According to r2SCAN on HSE06 geometries, a Ca-for-Y substitution neighboring a F-for-O substitution (CaY–FO) in C-type yttrium oxide (charge -1, spin 1/2, on the Y site with 6 O at a mean 2.28 Å, about C1 symmetry, nucleus: Y with 5 O at 2.23 to 2.35 Å and 1 F at 2.34 Å, with the most spin) (remark: hardly checked against measurements for such a metal; the orbital term is left out, and may be large; the isotropic part lacks core polarization) has an isotropic ⁸⁹Y hyperfine coupling a of -33.4 MHz and an axial ⁸⁹Y hyperfine coupling b (A∥ = a + 2b) of -3.66 MHz.